At the LDA level, MgSc2O4 (Fd-3m) (remark: doubtful: it includes the strain energy of another functional's geometry) shows an energy of formation of -3.74 eV/atom.

According to r2SCAN+D3(BJ), ZrPt₃S₄Se₄ (P3m1) has an energy of formation of -0.71 eV/atom.

According to r2SCAN+D3(BJ)-ATM, H₂MgO₂ (Cm) has an energy of formation of -1.88 eV/atom. When H2MgO2 (P-3m1) is measured, the formation enthalpy is -924.54 kJ/mol (298.15 K).

According to r²SCAN, CaHfN₂ (I4₁/amd) has an energy of formation of -1.76 eV/atom.

At the OFR2 level, MnRhCoSi (F4̄3m) shows an energy of formation of -0.51 eV/atom.

At the TM level, MgCu₃B (Amm2) shows an energy of formation of 0.24 eV/atom.

According to r2SCAN+rVV10, InVO₄ (I4₁/amd) has an energy of formation of -2.27 eV/atom.

According to OFR2, YScAg₄ (C2/m) has an energy of formation of -0.31 eV/atom.

According to rVV10, TaAl₂F₈ (C2/m) has an energy of formation of -2.81 eV/atom.

At the LDA level, Y₃TiO (Pm3̄m) (remark: doubtful) shows an energy of formation of -1.22 eV/atom.

At the MACE-MPA-0 (machine-learned potential) level, SrSnHgO₂Cl₂ (Cm) shows an energy of formation of -1.65 eV/atom.

At the PET-OMat-S (machine-learned potential) level, MgNb₂Si₂ (P4/mbm) shows an energy of formation of -0.44 eV/atom.

At the r2SCAN+SOC level, Ba₂Zn₄Al₂SiGe (Amm2) shows an energy of formation of -0.33 eV/atom.

According to rev-vdW-DF2, Ti4WIn3 (P4/mmm) (remark: doubtful: it includes the strain energy of another functional's geometry) has an energy of formation of -0.13 eV/atom.

At the TM level, Mg₂PtPd (Cmmm) shows an energy of formation of -0.71 eV/atom.

At the HSE06 level, Na₂HgSiS₂Se₂ (Fmm2) shows an energy of formation of -0.80 eV/atom.